DFT results

- strontium rhodium hydride (Sr2RhH5) [I4mm, tetragonal]: mBJ calculated energy gap 1.0 eV
- In3GaTe4 [Pmmm], -1.6% uniaxial strain along [010]: DFT (PBEsol) calculated energy gap 0.0 eV
- Ta-Mn-Ga compound TaMn2Ga [P4/mmm, tetragonal], biaxial ε_∥ = +1.2%, (001) plane: vdW-DF-cx calculated energy gap 0.0 eV
- BiSbS4 [P1, triclinic]: mTASK calculated energy gap 2.0 eV
- C10H7F2N3O [P-1, triclinic], at a pressure of 1.5 GPa: HSE03 calculated energy gap 3.9 eV
- Sr-Ca-Cd compound Sr4CaCd [P4/mmm, tetragonal]: DFT (PBEsol) calculated energy gap 0.0 eV
- ruthenium carbide (RuC) [Immm, orthorhombic]: PBEsol+DMFT calculated energy gap 0.0 eV
- wurtzite ZnS [P6_3mc, hexagonal]: HSE06@PBE calculated energy gap 3.4 eV; vs expt.: band gap = 3.91 eV (2H, 2 K, gap at Gamma)